NiRh2Zn8 (space group Immm) by r²SCAN -> atomic volume 13.6 Å³ per atom
C10H16Cl2N4O3 (space group P-1) by r2SCAN+rVV10 -> atomic volume 9.8 Å³ per atom
Ba8RhPd2Ag (space group P2/m) by r²SCAN -> atomic volume 45.4 Å³ per atom
AlSe2 (space group C2/m) by r2SCAN+rVV10 -> atomic volume 24.1 Å³ per atom